Computed values

- MoIr2Co (I4/mmm), (100) surface, 3.8 Å film: r2SCAN (remark: doubtful) spin polarisation near the Fermi level 18.76 %
- Ca2Pd9Sb4 (P-3m1), Y substituting for Ca, 16.7% Y: PBEsol DOS within ~0.4 eV of EF 0.479 states/eV per atom
- SrAl12 (No. 139), neutral V_Sr, 52-atom cell: r2SCAN average displacement of first-nearest-neighbor atoms away from the defect site -0.046 angstrom, maximum host-atom displacement 0.099 angstrom
- SrCa2In4O9 (R32): SevenNet-0+D3(BJ) (machine-learned potential) (remark: doubtful: the cell and its end members may not have kept one structure) ΔE_mix vs. R32 Sr3In4O9 and R32 Ca3In4O9 0.191 meV atom⁻¹